{"formula": "cassiterite (tin dioxide)", "case": "(110) facet", "xc": "r2SCAN+U", "surface energy σ [J/m2]": 1.35}